DFT results

Compound & Space group & Case & Theory & Remark & Result \\
\hline
bare Si(100), with buckled dimers (p(2×2)) & - & surface Si atom (bonded to 3 Si, and to O of the adsorbate; 0.5 Å below the adsorbate-free surface's top heavy atom) beside intact adsorbed H2O2, coverage 0.85 per nm² & r2SCAN on r2SCAN+rVV10 geometries & at best metastable, as a reacted form is lower & initial-state Bader charge of Si (no core hole) 0.04 e; Bader charge on core-ionised Si, counting the hole's positive charge -0.60 e \\
a parallel bilayer of MoS2 in AbA AbA stacking & - & at +1% biaxial strain, sites lettered from the bottom, anions in capitals & r2SCAN+rVV10 & not checked against measurements & energy difference ΔE with respect to the AbA BcB stacking order 70.72 meV per unit cell; perpendicular distance between facing atomic planes of neighbouring layers 3.714 Å \\
amorphous InGaZnO_x (In/Ga/Zn molar ratio 3/2/1) & - & O vacancy (charge +1; the missing O was bonded to 1 In, 1 Ga and 2 Zn; nearest metals Ga at 1.9 Å, Zn at 2.2 Å, Zn at 2.2 Å, In at 2.4 Å and In at 3.5 Å) & hybrid DFT (HSE06) & not checked against measurements; a learned potential made the glass; it may ionize in a larger cell & relative energy referenced to the average of the two adjacent charge states (if positive, not stable at any Fermi level) 0.74 eV \\
gas-phase ion-pair process e⁻ + Rh(CO)(PF$_3$) → Rh(CO)⁺ + PF$_3$⁻ + e⁻ & - & - & PBE0-D3(BJ)//ωB97X-D3(BJ) & not checked against measurements & thermochemical threshold at 0 K 9.62 eV \\
cubic diamond (carbon) & - & As–vacancy defect pair (As$_{C}$–V$_{C}$), q = 0, S = 1/2, ~C_2h & hybrid DFT (HSE06) & - & net spin magnetization summed over all As sites -0.01 electrons; net spin magnetization summed over all C sites 1.01 electrons \\
4H-SiC (P63mc) with P on 2.08% of the C sites (1.0×10²¹ cm⁻³) & - & periodic array of neutral dopants, site beside 4 Si (hexagonal), at the undoped r2SCAN lattice, site symmetry 3m, no spin-orbit coupling & DFT (r2SCAN) & not checked against measurements; another form is close in energy, and other methods may prefer it & Fermi level position above the CBM (pristine host, same electron density, compensating jellium) 0.332 eV \\
5-layer stack of GaS in AbbA BccB AbbA BccB AbbA stacking & - & registry given bottom first, anions in caps & HSE06 on r2SCAN+rVV10 geometries & not checked against measurements & valence-band maximum (VBM) at Γ vs. vacuum above the slab -6.220 eV; wavefunction weight on layer 1 from the bottom at the valence band edge E$_v$ 8 %; wavefunction weight on layer 2 from the bottom at the valence band edge E$_v$ 25 %; wavefunction weight on layer 3 from the bottom at the valence band edge E$_v$ 34 %; wavefunction weight on layer 4 from the bottom at the valence band edge E$_v$ 25 %; wavefunction weight on layer 5 from the bottom at the valence band edge E$_v$ 8 % \\
tetragonal CaNi$_2$P$_2$ & I4/mmm & (001) single crystal, transport along [100], fully diffuse surface scattering (p = 0) & r2SCAN + a Boltzmann size-effect model & not checked against measurements; its bulk resistivity comes from a calculation that missed its lab check & ρ$_{film}$ (5 nm, 295 K) 33.1 μΩ-cm; ρ$_{film}$ (10 nm, 295 K) 26.5 μΩ-cm; ρ$_{film}$ (20 nm, 295 K) 22.4 μΩ-cm \\